Calculated properties

RbKO2 (space group Aem2), 1/1 superlattice; PBEsol; Voigt–Reuss–Hill shear modulus 14.56 GPa; aggregate Young's modulus Y (VRH) 38.22 GPa; max. Γ phonon freq. (computed cell) 848.4 cm⁻¹; median photon energy of the optical transitions 9.361 eV; Poisson's ratio (Hill) 0.313; longitudinal acoustic velocity (polycrystalline average) 4.063 km s⁻¹
Pd4Al3Ga3 (space group P2/c), 2/2 superlattice; PET-OMat-S (machine-learned potential); Voigt–Reuss–Hill shear modulus 44.77 GPa; aggregate Young's modulus Y (VRH) 118.4 GPa; Poisson's ratio (Hill) 0.323; longitudinal acoustic velocity (polycrystalline average) 4.887 km s⁻¹; transverse wave speed cT in a polycrystalline solid 2.501 km s⁻¹; elastic-constant Debye temperature TD 326.9 K
Zr4Co4NiPd (space group Pmmm), 1/1 superlattice; PET-OMat-S (machine-learned potential); Voigt–Reuss–Hill shear modulus 34.40 GPa; aggregate Young's modulus Y (VRH) 96.01 GPa; Poisson's ratio (Hill) 0.396; longitudinal acoustic velocity (polycrystalline average) 4.947 km s⁻¹; transverse wave speed cT in a polycrystalline solid 2.057 km s⁻¹; elastic-constant Debye temperature TD 277.0 K
Sr2MgZnP2F2 (space group P-4m2), 1/1 superlattice; PET-MAD-S 1.6+D3(BJ) (machine-learned potential); Voigt–Reuss–Hill shear modulus 38.36 GPa; aggregate Young's modulus Y (VRH) 95.79 GPa; max. Γ phonon freq. (computed cell) 388.8 cm⁻¹; Poisson's ratio (Hill) 0.249; longitudinal acoustic velocity (polycrystalline average) 5.296 km s⁻¹; transverse wave speed cT in a polycrystalline solid 3.063 km s⁻¹
K2Na2PoTe (space group P4mm), 1/1 superlattice; PBEsol; Voigt–Reuss–Hill shear modulus 9.43 GPa; aggregate Young's modulus Y (VRH) 23.89 GPa; max. Γ phonon freq. (computed cell) 184.8 cm⁻¹; median photon energy of the optical transitions 4.310 eV; Poisson's ratio (Hill) 0.267; longitudinal acoustic velocity (polycrystalline average) 2.866 km s⁻¹
BaSrC4 (space group Cm), 1/1 superlattice; PET-OMat-S+D3(BJ) (machine-learned potential); Voigt–Reuss–Hill shear modulus 11.14 GPa; aggregate Young's modulus Y (VRH) 30.88 GPa; max. Γ phonon freq. (computed cell) 1866 cm⁻¹; Poisson's ratio (Hill) 0.386; longitudinal acoustic velocity (polycrystalline average) 4.080 km s⁻¹; transverse wave speed cT in a polycrystalline solid 1.760 km s⁻¹
Fe3AlSiGe (space group Pmma), 2/2 superlattice; PET-OMat-S (machine-learned potential); Voigt–Reuss–Hill shear modulus 98.26 GPa; aggregate Young's modulus Y (VRH) 252.0 GPa; Poisson's ratio (Hill) 0.282; longitudinal acoustic velocity (polycrystalline average) 6.711 km s⁻¹; transverse wave speed cT in a polycrystalline solid 3.696 km s⁻¹; elastic-constant Debye temperature TD 545.6 K
Nb3TaTiMo2 (space group R-3m), 2/2 superlattice; PET-OMat-S (machine-learned potential); Voigt–Reuss–Hill shear modulus 32.26 GPa; aggregate Young's modulus Y (VRH) 91.31 GPa; C11 217.7 GPa; C12 157.6 GPa; C13 158.4 GPa; C33 232.9 GPa
TiNbIr2SiGe (space group P3m1), 1/1 superlattice; PET-OMat-S (machine-learned potential); Voigt–Reuss–Hill shear modulus 89.85 GPa; aggregate Young's modulus Y (VRH) 236.0 GPa; max. Γ phonon freq. (computed cell) 335.2 cm⁻¹; Poisson's ratio (Hill) 0.313; longitudinal acoustic velocity (polycrystalline average) 5.373 km s⁻¹; transverse wave speed cT in a polycrystalline solid 2.802 km s⁻¹
zinc-blende scandium(III) nitride; PBEsol; Voigt–Reuss–Hill shear modulus 43.98 GPa; aggregate Young's modulus Y (VRH) 120.1 GPa; C11 178.5 GPa; C12 134.5 GPa; C44 69.72 GPa; Poisson's ratio (Hill) 0.366
Ti6SnGeN2 (space group C2/m), 2 + 2 superlattice; SevenNet-0 (machine-learned potential); Voigt–Reuss–Hill shear modulus 51.34 GPa; aggregate Young's modulus Y (VRH) 137.8 GPa; Poisson's ratio (Hill) 0.342; longitudinal acoustic velocity (polycrystalline average) 6.063 km s⁻¹; transverse wave speed cT in a polycrystalline solid 2.971 km s⁻¹; elastic-constant Debye temperature TD 407.7 K
Ta2Nb2FePt (space group Cmme), 1/1 superlattice; SevenNet-0 (machine-learned potential); Voigt–Reuss–Hill shear modulus 36.92 GPa; aggregate Young's modulus Y (VRH) 105.3 GPa; Poisson's ratio (Hill) 0.426; longitudinal acoustic velocity (polycrystalline average) 4.659 km s⁻¹; transverse wave speed cT in a polycrystalline solid 1.676 km s⁻¹; elastic-constant Debye temperature TD 221.2 K
NbMoN (space group P4/nmm); PET-OMat-S (machine-learned potential); Voigt–Reuss–Hill shear modulus 141.3 GPa; aggregate Young's modulus Y (VRH) 362.7 GPa; C11 456.3 GPa; C12 229.8 GPa; C13 162.9 GPa; C33 492.1 GPa
MgAgAs-type YbPdSb; SevenNet-l3i5 (machine-learned potential); Voigt–Reuss–Hill shear modulus 22.34 GPa; aggregate Young's modulus Y (VRH) 59.99 GPa; C11 94.29 GPa; C12 48.24 GPa; C44 21.89 GPa; Poisson's ratio (Hill) 0.343
HfTaSi (space group Pnma); PET-OMat-S (machine-learned potential); Voigt–Reuss–Hill shear modulus 87.78 GPa; aggregate Young's modulus Y (VRH) 224.4 GPa; max. Γ phonon freq. (computed cell) 390.5 cm⁻¹; Poisson's ratio (Hill) 0.278; longitudinal acoustic velocity (polycrystalline average) 4.860 km s⁻¹; transverse wave speed cT in a polycrystalline solid 2.693 km s⁻¹
YLa3O (space group Pm-3m); SevenNet-l3i5 (machine-learned potential); Voigt–Reuss–Hill shear modulus 15.41 GPa; aggregate Young's modulus Y (VRH) 42.20 GPa; C11 80.28 GPa; C12 40.46 GPa; C44 12.97 GPa; max. Γ phonon freq. (computed cell) 194.0 cm⁻¹
Au2Zn3Cu3 (space group Pmmm), 1/1 superlattice; PET-OMat-S (machine-learned potential); Voigt–Reuss–Hill shear modulus 28.60 GPa; aggregate Young's modulus Y (VRH) 79.40 GPa; Poisson's ratio (Hill) 0.388; longitudinal acoustic velocity (polycrystalline average) 3.720 km s⁻¹; transverse wave speed cT in a polycrystalline solid 1.589 km s⁻¹; elastic-constant Debye temperature TD 220.2 K
PdPtNi6 (space group P-6m2), 1/1 superlattice; EAM (force field); Voigt–Reuss–Hill shear modulus 58.86 GPa; aggregate Young's modulus Y (VRH) 159.4 GPa; max. Γ phonon freq. (computed cell) 287.3 cm⁻¹; Poisson's ratio (Hill) 0.354; longitudinal acoustic velocity (polycrystalline average) 4.741 km s⁻¹; transverse wave speed cT in a polycrystalline solid 2.253 km s⁻¹
ZrTiMn4 (space group F-43m); PET-OMat-S (machine-learned potential); Voigt–Reuss–Hill shear modulus 39.67 GPa; aggregate Young's modulus Y (VRH) 110.2 GPa; C11 211.2 GPa; C12 141.2 GPa; C44 43.16 GPa; Poisson's ratio (Hill) 0.388
Cu3Ag3Sn2 (space group P21/m), 2/2 superlattice; PET-OMat-S (machine-learned potential); Voigt–Reuss–Hill shear modulus 21.80 GPa; aggregate Young's modulus Y (VRH) 60.22 GPa; Poisson's ratio (Hill) 0.381; longitudinal acoustic velocity (polycrystalline average) 3.528 km s⁻¹; transverse wave speed cT in a polycrystalline solid 1.546 km s⁻¹; elastic-constant Debye temperature TD 201.7 K
ZrSnSe2S2 (space group C2), 1 + 1 superlattice; PET-OMat-S (machine-learned potential); Voigt–Reuss–Hill shear modulus 6.13 GPa; aggregate Young's modulus Y (VRH) 14.86 GPa; max. Γ phonon freq. (computed cell) 350.5 cm⁻¹; Poisson's ratio (Hill) 0.212; longitudinal acoustic velocity (polycrystalline average) 2.165 km s⁻¹; transverse wave speed cT in a polycrystalline solid 1.308 km s⁻¹
Al6BiSbTe4 (space group P4/mmm), 1 + 1 superlattice; PET-OMAD-S (machine-learned potential); Voigt–Reuss–Hill shear modulus 31.73 GPa; aggregate Young's modulus Y (VRH) 80.55 GPa; Poisson's ratio (Hill) 0.269; longitudinal acoustic velocity (polycrystalline average) 4.170 km s⁻¹; transverse wave speed cT in a polycrystalline solid 2.343 km s⁻¹; elastic-constant Debye temperature TD 269.1 K
Sr6SnSiO2 (space group P4/mmm), 1/1 superlattice; MACE-MPA-0 (machine-learned potential); Voigt–Reuss–Hill shear modulus 35.84 GPa; aggregate Young's modulus Y (VRH) 85.29 GPa; Poisson's ratio (Hill) 0.190; longitudinal acoustic velocity (polycrystalline average) 4.613 km s⁻¹; transverse wave speed cT in a polycrystalline solid 2.854 km s⁻¹; elastic-constant Debye temperature TD 314.0 K
Y2CrFeIn (space group Pmma), 2/2 superlattice; PET-OMat-S (machine-learned potential); Voigt–Reuss–Hill shear modulus 26.97 GPa; aggregate Young's modulus Y (VRH) 70.93 GPa; Poisson's ratio (Hill) 0.315; longitudinal acoustic velocity (polycrystalline average) 4.029 km s⁻¹; transverse wave speed cT in a polycrystalline solid 2.094 km s⁻¹; elastic-constant Debye temperature TD 250.4 K